Simulation summary

[DFT (r2SCAN)] AsGa3In2P4 (010) surface [Cm, No. 8], 6.0 Å film: surface energy per unit area = 0.80 J/m2
[hybrid DFT (HSE06)] Ga6La2Ni (110) surface [Fm-3m, No. 225], 9.4 Å film (remark: doubtful: it includes the strain energy of another functional's geometry): surface energy per unit area = 1.10 J/m2